Simulation summary

We ran r2SCAN+rVV10 on the reaction Ge-O + H2O → Ge-OH + H-O of one molecule with one Ge-O bond in GeO2 glass (at one 1.77 Å bond picked for a low transition state and for a low product, with the attacked Ge bonded to 4 O, and the leaving O to 2 Ge at an angle of 114° to the bond, before the molecule comes) (remark: a learned potential made the glass) and found that its q_Bader(attacked Ge) is 2.50 e and its AIM charge on the departing oxygen atom is -1.21 e.